Simulation summary

With r2SCAN with spin–orbit coupling, we obtain for negative charge carriers (e⁻) in B3 MgTe a maximum PF/τ at room temperature of 9.4 ×10¹⁰ W/(m K² s), a maximum PF/τ at 600 K of 27 ×10¹⁰ W/(m K² s) and a maximum PF/τ at 900 K of 51 ×10¹⁰ W/(m K² s).